## Ruddlesden-Popper Ba4Zr3O10, (001) film at -2% biaxial strain, space group Cmce
PBEsol results
remark: not checked against measurements; the Ruddlesden-Popper cell can't hold tilts that may lower it
elastic strain energy relative to the stress-free state: 161.0 meV per formula unit
average in-plane stress σ_avg (> 0 for tension): -4.9 GPa